First-principles data

MgBe₂H₆ (space group I4/mcm, no. 140) was studied in r2SCAN, where its average volume per atom equals 8 Å³ per atom.